Simulation summary

HISS predicts that an arsenic substitutional on indium (As_In) in zinc-blende InP (F4̄3m) (total magnetic moment 1 μB for q = +1 and 0 μB for q = 0) (remark: such values missed their lab check) has a vertical emission energy if radiative (electron capture at charge +1) of 0.39 eV, a vertical photoionization energy (electron release from charge 0) of 0.80 eV, a vertical emission energy if radiative (hole capture at charge 0) of 0.93 eV and a vertical photoionization energy (hole release from charge +1) of 1.34 eV.
HSE06 on r2SCAN geometries predicts that a Ga atom (with a share of the trapped electrons; neighbours O at 1.94, 1.96, 2.02 and 2.02 Å; nearest metal Ga at 2.42 Å; 3.49 Å from the defect) at an O vacancy holding one H (charge -1; as H on metal; the missing O was bonded to 3 Ga; nearest metals Ga at 1.9 Å, Ga at 2.0 Å, Ga at 2.2 Å, Ga at 3.0 Å and Ga at 3.2 Å) in amorphous Ga₂O₃ (remark: such values missed their lab check; a learned potential made the glass; metals trap two of the electrons) has a quadrupole coupling C_Q of ⁷¹Ga of -16.7 MHz and a field-gradient asymmetry η of 0.40.
r2SCAN on HSE06 geometries gives a cobalt substitutional on lanthanum (Co_La) in hexagonal La₂O₃ (P3̄m1) (charge 0, spin 2, about Cs symmetry, nucleus: La with 7 O at 2.37 to 2.83 Å, 3.95 Å from the atom with the most spin, mean of 2 alike) (remark: hardly checked against measurements for such a metal; the isotropic part lacks core polarization) an isotropic ¹³⁹La hyperfine coupling a of 5.28 MHz and an axial ¹³⁹La hyperfine coupling b (A∥ = a + 2b) of 0.75 MHz.
ωB97X-D3(BJ) predicts that the gas-phase protolysis WCl5F + HF → WCl4F2 + HCl has a reaction entropy at 298 K and 1 bar of -3.0 J/(mol K) and a zero-point contribution to the reaction enthalpy of -3.7 kJ/mol.
rev-vdW-DF2 predicts that the band of the antisymmetric C-H stretch of CH3 bonded to C (2 modes per cell) at the reacting site before the step O-Ru(EtCp)* + N2H4 → O-Ru(NHNH2)* + EtCpH (earlier: Ru(EtCp)(dmpd) binds at O-H and loses dmpd as Hdmpd; dmpd = 2,4-dimethylpentadienyl) on α-cristobalite SiO₂(101) slab bearing 4.9 single silanols (≡Si-OH) per square nanometer of surface (lateral cell size 1.6 nm²) (remark: such values missed their lab check in r2SCAN+rVV10) has a harmonic wavenumber (intensity-weighted mean) of 3015 cm-1.
r2SCAN+rVV10 gives a free-standing (011) film of 8 cation layers cut from monoclinic (P21/c) Hf0.5Zr0.5O2 (Hf and Zr in alternate planes, with 1 × (O added as a peroxide) on each face per 38 Å² cell) (remark: not checked against measurements) a change from the bulk in the spacing between cation layers 7 and 8 (counted from the face with the higher vacuum level) of -11.1 %.
r2SCAN on HSE06 geometries predicts that the lithium–scandium complex (Li_Ga–Sc_Ga) in wurtzite GaN (P6₃mc) (charge -1, spin 1/2, about C1 symmetry, nucleus: Sc with 4 N at 1.99 to 2.11 Å, part of the defect, 4.65 Å from the atom with the most spin) (remark: transition-metal guests' couplings missed their lab check) has an isotropic ⁴⁵Sc hyperfine coupling a of 1.51 MHz and an axial ⁴⁵Sc hyperfine coupling b (A∥ = a + 2b) of 1.12 MHz.
r2SCAN gives the 11 O atoms (those within 4 Å of the defect) at an O vacancy (charge 0; the missing O was bonded to 4 Zn; nearest metals Zn at 1.5 Å, Zn at 1.7 Å, Zn at 2.4 Å, Zn at 2.9 Å and Zn at 3.0 Å) in amorphous Ga-Zn oxide (Ga:Zn = 1:5) (remark: not checked against measurements; a learned potential made the glass; includes a lasting rearrangement of the glass) a mean initial-state O 1s binding-energy shift (relative to the same atoms without the defect) of 0.09 eV.
HSE06 on r2SCAN geometries gives a Ga atom (bonded to 5 O; 2.79 Å from the defect) at interstitial H (charge -1; as a hydroxyl; nearest metals Ga at 2.5 Å, Ga at 2.5 Å, Ga at 2.8 Å, In at 2.8 Å and In at 3.0 Å) in amorphous In-Ga-Zn oxide (In:Ga:Zn = 1:2:1) (remark: such values missed their lab check; a learned potential made the glass; it may ionize in a larger cell; metals trap two of the electrons, and in HSE06 such forms are almost never as stable as charge +1; includes a lasting rearrangement of the glass; the sign means little, as η is near 1) a quadrupole coupling C_Q of ⁷¹Ga of -38.2 MHz.
optB88-vdW//rev-vdW-DF2 gives Si₃H₈ on nickel-terminated δ-Ni₂Si(100) (axes b < a < c) with a pre-existing CO coverage of 5.7 per nm² (simulation cell of 1.05 nm² in the surface plane) (remark: the same calculation in rev-vdW-DF2 missed its lab check on clean surfaces; the layer rearranges into a higher form than its reference, and a lower one may exist; it may split as it lands; an adsorbate has partly split) a change in adsorption energy from the clean surface (positive if weaker) of 1.76 eV.
RPBE//rev-vdW-DF2 predicts that CoH(PF₃)₂* → CoH(PF₃)* + PF₃* on Co/Si-terminated CoSi₂(110) (remark: this method puts whole depositions too far uphill) has a reaction energy (each species adsorbed separately) of -0.82 eV.
r2SCAN gives an O atom (bonded to 2 Ga and 1 Zn; 2.85 Å from the defect) at interstitial H (charge -1; as H on metal; nearest metals Ga at 1.6 Å, Ga at 2.0 Å, Ga at 2.5 Å, Ga at 3.1 Å and Zn at 3.4 Å) in amorphous oxide of Ga and Zn in the atomic ratio 2:1 (remark: such values missed their lab check; a learned potential made the glass; usually not the lowest form at this charge) a quadrupole coupling C_Q of ¹⁷O of 4.49 MHz and a field-gradient asymmetry η of 0.59.
HISS gives hydrogen interstitial defect in a-In-Sn-O, In/Sn = 5/1 (structure 5, 155 atoms per cell) (remark: a learned potential made the glass; the activation energy is too high, to judge by measurements on In-Ga-Zn oxides) a long-range migration barrier from the deepest site (charge +1) of 1.57 eV.
r2SCAN on HSE06 geometries gives a platinum substitutional on gallium (Pt_Ga) in zinc-blende GaP (F4̄3m) (charge +1, spin 1, about Cs symmetry, nucleus: P with 4 Ga at 2.35 to 2.36 Å, 5.96 Å from the atom with the most spin, mean of 2 alike) (remark: the ground state is unsure) a net spin on the atom (in its Voronoi cell) of 0.038 electrons.
HISS gives a regular As-As bond with added H and F near the interface of Al2O3 on As-terminated In0.5Ga0.5As(001) (d = 1.2 Å into In₀.₅Ga₀.₅As, interface 1: upper As-term. In₀.₅Ga₀.₅As(001)/Al₂O₃) (remark: one site in one model; includes a wider rearrangement of the stack; not checked against measurements) a binding energy (positive if bound) relative to a free H atom and a free F atom (charge +1 before and after) of 7.61 eV, a binding energy (positive if bound) relative to a free H atom and a free F atom (charge 0 before and after) of 7.80 eV, a binding energy (positive if bound) relative to a free H atom and a free F atom (Fermi level at the VBM of In0.5Ga0.5As) of 7.73 eV, a binding energy (positive if bound) relative to a free H atom and a free F atom (Fermi level at mid-gap of In0.5Ga0.5As) of 7.80 eV and a binding energy (positive if bound) relative to a free H atom and a free F atom (Fermi level at the CBM of In0.5Ga0.5As) of 7.80 eV.
PBEsol gives W_5 on clean monoclinic WO₃(001) (most stable configuration found, no reaction with the surface) (remark: the same calculation in r2SCAN+rVV10 missed its lab check; may include a change of the surface itself) an energy per atom relative to the bulk metal of 2.07 eV and a binding energy per atom against free atoms (positive if bound) of 7.07 eV.
r2SCAN predicts that N-substituted InP (F-43m, 3.12% N occupancy on the P site, 6.1×10²⁰ cm⁻³) (periodically repeated neutral impurity, at the pure host's r2SCAN+rVV10 lattice constants, SOC not included) (remark: not checked against measurements) has a shift of the valence band edge on doping (aligned at the host's cores) of -0.025 eV, a spectral weight kept by the valence band edge of 97 %, a share of the valence band edge on N of 1.5 %, a shift of the conduction band edge on doping (aligned at the host's cores) of -0.399 eV, a spectral weight kept by the conduction band edge of 72 % and a share of the conduction band edge on N of 4.2 %.
r2SCAN+rVV10 gives the reaction Zr(NMe2)4 → Zr(NMe2)3* + NMe2* (dissociative adsorption) on m-ZrO₂(1̄11) surface, adsorbate-free (periodic cell with a 1.33 nm² cross section) a highest occupied level of the slab (before the step, relative to vacuum) of -6.88 eV and a lowest unoccupied level of the slab (before the step, relative to vacuum) of -2.72 eV.
RPBE on rescaled rev-vdW-DF2 geometries predicts that inward transport of fluorine atoms at the (100)-oriented copper surface (1.7 F per nm², inward diffusion, most stable site on the surface to most stable site at 2.15–4.3 Å depth) (remark: not checked against measurements; has an imaginary mode, so a lower structure may lie near; a lower route may have been missed; the saddle leads to a state with a displaced host atom) has an overall barrier (without zero-point energy) of 3.09 eV.
r2SCAN+rVV10//rev-vdW-DF2 predicts that CH₃CH* → CH₃C* + H* on the Ni/Si-terminated NiSi(010) surface (lattice parameters b < a < c) (remark: the same calculation in rev-vdW-DF2 missed its lab check) has an activation barrier from the adsorbed reactant of 0.89 eV.
PBEsol on HSE06+D3(BJ) geometries predicts that an O dangling bond (backed by three Hf) (charge -1; 1.6 Å into the amorphous HfO2 from the interface; nearest its centre are O at 0.0 Å, Hf at 2.1 Å and Hf at 2.2 Å) in a stack of single-layer WS₂ with an amorphous HfO₂ overlayer (remark: atoms' shifts narrowly missed their lab check; one small model of the interface) has an initial-state O 1s binding-energy shift caused by the defect (one atom 0.0 Å from the defect's centre) of -1.49 eV, an initial-state Hf 4f binding-energy shift caused by the defect (one atom 2.1 Å from the defect's centre) of -0.34 eV, an initial-state Hf 4f binding-energy shift caused by the defect (one atom 2.2 Å from the defect's centre, the lower in value of 2 sorts there) of -0.34 eV, an initial-state Hf 4f binding-energy shift caused by the defect (one atom 2.2 Å from the defect's centre, the higher in value of 2 sorts there) of -0.25 eV, an initial-state O 1s binding-energy shift caused by the defect (one atom 2.4 Å from the defect's centre) of -0.20 eV and an initial-state O 1s binding-energy shift caused by the defect (one atom 2.6 Å from the defect's centre, the lower in value of 2 sorts there) of -0.39 eV.
r2SCAN+rVV10 gives the band of the Al-N stretch of NH bonded to Al and Hf (mixed with the bend of NH bonded to Al and Hf; twist of NH2 bonded to Al and Hf; one mode per cell) at the reacting site before the step N-H* + N-Hf(NH2)3* → (N)2Hf(NH2)2* + NH3 (earlier: HfCl4 binds at N-H and loses Cl as HCl, then NH3 replaces the grafted group's Cl with NH2, releasing HCl (three times)) on AlN(101̄0) with all Al on-top sites singly occupied by NH₂ and all N on-top sites by H (lateral cell size 0.9 nm²) (remark: not checked against measurements) an infrared intensity (per cell, field normal to the surface) of 43 km/mol.
RPBE on rescaled rev-vdW-DF2 geometries gives a single Ir-for-Ni substitution 0.7 Å under the terminating Si plane of NiSi₂(111) (remark: the same calculation in rev-vdW-DF2 missed its lab check on pure metals) a substitution energy (Ir taken from solid Ir, Ni returned to ferromagnetic solid Ni) of -0.56 eV and a segregation energy (from the like site 3.8 Å deep, negative if this site is favored) of 0.18 eV.
BEEF-vdW on rev-vdW-DF2 geometries predicts that an ordered monolayer of the carboxylic acid C12H25NO2 (R-COOH → RCOO* + ½ H2, R = 11-aminoundecyl) on (111) face of bare iridium (2-molecule cell, 4.49 molecules/nm²) (remark: not checked against measurements; a thicker slab probably binds a little more strongly) has a reaction energy per molecule (from the uncoated surface and the gas, negative if favourable) of -1.20 eV.